First-principles data

compound & symmetry & case & method & remark & result \\
\hline
Pd2Ag3 & C2/m & - & MACE-MPA-0 (machine-learned potential) & without LO-TO splitting & maximum zone-center phonon frequency (no LO-TO splitting) 158 cm^-1 \\
LiFeF4 & Cmmm & +0.8% uniaxial strain along [100] & LDA+U & - & net magnetization 0.00 μB per atom \\